Q: What does DFT (r2SCAN) give for MgZrCu in I4mm?
A: The enthalpy of formation is -0.03 eV/atom.

Q: What does DFT (r2SCAN) give for La2Pt4AuAl3 in P-4m2?
A: The enthalpy of formation is -1.08 eV/atom.

Q: What does DFT (r2SCAN) give for FrLiLa2O4 in Cmcm?
A: The enthalpy of formation is -2.90 eV/atom.

Q: What does r2SCAN+rVV10 give for Ra2PBr in R-3m?
A: The enthalpy of formation is -1.71 eV/atom.

Task: estimate the DFT (r2SCAN) result for Tl2BaZnF6 in R-3.
Answer: enthalpy of formation -2.75 eV/atom

Q: What does DFT (r2SCAN) give for Ca2Au3Bi in P6/mmm?
A: The enthalpy of formation is -0.69 eV/atom.

Task: estimate the r2SCAN+rVV10 result for LaAg3(CN)6·3H2O in P6_3/mcm.
Answer: enthalpy of formation -0.36 eV/atom

Q: What does DFT (r2SCAN) give for Mg2Ag4Ga in P1?
A: The enthalpy of formation is -0.10 eV/atom.

Task: estimate the r2SCAN+U result for KNpVCl6 in P-31c.
Answer: enthalpy of formation -2.10 eV/atom

Q: What does DFT (r2SCAN) give for Li3PaU3S8 in R-3m?
A: The enthalpy of formation is -1.75 eV/atom.

Task: estimate the r2SCAN+rVV10 result for RbKCuCl4 in P2_1/m.
Answer: enthalpy of formation -1.64 eV/atom

Task: estimate the DFT (r2SCAN) result for Hf2Zr3Al in Pmc2_1.
Answer: enthalpy of formation -0.13 eV/atom

Task: estimate the r2SCAN+rVV10 result for Fr2Rb3H5 in C2/m.
Answer: enthalpy of formation -0.24 eV/atom

Q: What does DFT (r2SCAN) give for Sr4YIn5 in P4/mmm?
A: The enthalpy of formation is -0.55 eV/atom.

Q: What does r2SCAN+U give for Li4FeRuO6 in C2?
A: The enthalpy of formation is -1.90 eV/atom.

Q: What does DFT (r2SCAN) give for Sr2NiHfS5 in Cmc21?
A: The enthalpy of formation is -1.77 eV/atom.